DFT results

compound & space group & method & result \\
\hline
rhombohedral BiMg$_{2}$HfO$_{6}$ & R3, No. 146 & r2SCAN & volume 12 Å³/atom \\
CoTi2O5 & C2/c & r2SCAN+U & field gradient Vzz (Co) -8.98 ×10²¹ V/m²; field gradient's asymmetry (Co) 0.90; quadrupole coupling size (Co) 91.2 MHz; highest NQR line (Co) 17.8 MHz; field gradient Vzz (Ti) 1.43 ×10²¹ V/m²; field gradient's asymmetry (Ti) 0.64 \\
monoclinic ZrNbSe$_{4}$ & P2/m, No. 10 & r2SCAN+rVV10 & mean Bader charge (Zr) 1.93 e; mean Bader charge (Nb) 1.67 e; mean Bader charge (Se) -0.90 e \\
orthorhombic TmYAg$_{2}$Te$_{4}$ & Cmm2, No. 35 & r2SCAN+rVV10 shifted to the HSE06 gap & refractive index at 589 nm (along a) 3.75; refractive index at 589 nm (along b) 3.75; refractive index at 589 nm (along c) 3.67 \\